Computed values

At the DFT-HSE06 level, Mo3GaC2 (No. 194) (constrained to the V3GaC2 lattice) shows a calculated bandgap energy of 0.00 eV.
At the AK13 level, Mg5S3Se2 (Cm) (+2.4% biaxial strain in the (001) plane, other dimensions held) shows a calculated bandgap energy of 5.40 eV.